initially unpassivated GaAs(110) with hydrogen adsorbed to an areal density of 8.9 atoms/nm², 1.35 nm² cell / r2SCAN+rVV10 (remark: from a provisional projection) / average ICOHP of the H-Ga bonds for added H coordinated to 1 Ga: -5.87 eV / average covalent bond order ICOBI between H and Ga for newly added H bonded to 1 Ga: 0.91